V12SnGeSi2 [Fm-3] by DFT-PBE => ΔE_mix vs. Pm-3 V6GeSi and Pm-3 V6SnSi -4.548 meV/atom
phenacite-type Ge3N4(0001) surface, 6.2 Å film by DFT-PBE => average nearest-neighbor distance 1.796 Å, film thickness (nucleus to nucleus) 5.286 Å, smallest interatomic separation 1.743 Å